* hexagonal InZr₂ (space group P6₃/mmc), neutral In vacancy, 36 atoms per supercell: HSE06 density of states N(E) averaged over approximately EF ± 0.4 eV 0.785 states/eV per atom
* trigonal C₆Cd₂N₆Os (space group P3̄1m), neutral Cd vacancy, 30-atom simulation cell, with respect to the elemental phases: r²SCAN formation enthalpy 5.7 eV
* rhombohedral B₂S₄Sr (space group R3̄), substitutional P impurity at the S site (2-fold site), 1 out of 24: r²SCAN (remark: doubtful: it includes the strain energy of another functional's geometry) substitution energy E_sub 2.5 eV
* (100)-oriented tetragonal PdPtZr₆ surface (space group I4/mmm), 11.7 Å thick film: LDA density of states N(E) averaged over approximately EF ± 0.2 eV 0.957 states/eV per atom
* (010)-oriented monoclinic BiCuS₃Sr surface (space group P2₁/m), 7.9 Å thick film: HLE16 electron affinity (EA) 3.8 eV
* TaPt2Se3Te3 (space group Cm), (010) surface, 3.8 Å film: HSE06 (remark: doubtful: it includes the strain energy of another functional's geometry) surface formation energy 0.3 J/m²
* trigonal Ge₃O₁₁Pb₅ (space group P3): HSE06 (remark: doubtful: it includes the strain energy of another functional's geometry) formation energy from the elements -1.5 eV atom⁻¹
* (010)-oriented monoclinic Cu₂O₅Y₂ surface (space group C2/m), 3.9 Å thick film: PBEsol+DMFT largest long-lived d-shell local moment in the paramagnetic state 0.786 μ_B, maximum instantaneous local moment of a d shell 0.925 μ_B
* tetragonal Al₂La₅Sn (space group I4/mcm): PBEsol density of states N(E) averaged over approximately EF ± 0.4 eV 1.186 states/eV per atom
* trigonal ordered TaWS₃.₅Te₀.₅ (space group P3m1), substitutional Al impurity at the W site (next to 3 S and 3 Te), 1 out of 8: SOGGA11 (remark: doubtful: it includes the strain energy of another functional's geometry) substitution energy E_sub 1.7 eV
* orthorhombic As₃BiPSc₅ (space group Imm2): PET-OMat-S (machine-learned potential) G_VRH 44.22 GPa, Young's modulus (Voigt–Reuss–Hill average) 111.7 GPa, highest Γ-point phonon frequency of the simulation cell 307.6 1/cm, E_mix (ref. Sc₅PBi₄ and Sc₅PAs₄, both Immm) 23.12 meV/atom, Poisson's ratio (Voigt–Reuss–Hill average) 0.263, aggregate compressional wave velocity VP 5.088 km s⁻¹
* hexagonal ordered MoS₀.₅Te₁.₅ (space group P6̄m2), neutral interstitial S, 48 atoms per supercell: r2SCAN+rVV10 (remark: doubtful: the cells may differ in a second way, such as a distortion that only some of them made, so their differences needn't come from the stated change) maximum change in position of a host atom 1.606 Å
* Ta2S (space group P4/nmm), sheet, 2 layers: r2SCAN+D3(BJ) cleaving energy 1.0 J/m²
* hexagonal Ba₅P₃ (space group P6₃/mcm): PBEsol density of states N(E) averaged over approximately EF ± 0.4 eV 0.414 states/eV per atom
* monoclinic N₇NbTi₅Zr (space group Cm), substitutional Se impurity at the N site (site 1 of 7), 1 out of 21: PBEsol substitution energy E_sub 4.3 eV
* Ca2Pt6Si3 (space group P31m), In substituting for Si, 1 in 9: HSE12 density of states N(E) averaged over approximately EF ± 0.4 eV 0.272 states/eV per atom
* rhombohedral Ni₅ScSn₅Zr₄ (space group R3m): r²SCAN cell length a 4.324 Å, c 53.07 Å
* La2FeZnC (space group P4/mmm), Ni substituting for Zn, 1 in 6: HSE06 (remark: doubtful: the cells may be in different spin or electronic states, so their differences needn't come from the stated change) substitution energy E_sub -7.0 eV
* rhombohedral O₃Pb₂ (space group R3̄): HSE06 computed lowest direct band-gap energy E_dir 2.425 eV
* tetragonal Bi₂IO₄Yb (space group P4/mmm): r²SCAN (remark: doubtful) density of states N(E) averaged over approximately EF ± 0.4 eV 1.434 states/eV per atom
* (100)-oriented orthorhombic Sn₂Sr₃Zn₂ surface (space group Immm), 11.4 Å thick film: r²SCAN density of states N(E) averaged over approximately EF ± 0.2 eV 0.639 states/eV per atom
* (101)-oriented tetragonal Ru₅Sc₄W surface (space group P4/mmm), 12.3 Å thick film: OFR2 density of states N(E) averaged over approximately EF ± 0.2 eV 0.708 states/eV per atom
* Mg3Zn8Sn (space group P3m1), neutral Zn vacancy (site 2 of 4), 36-atom cell, from the pure elements: r2SCAN+D3(BJ)-ATM formation enthalpy 0.3 eV
* (010)-oriented orthorhombic Co₅Fe surface (space group Cmmm), 15.8 Å thick film: PBEsol work function Φ 4.7 eV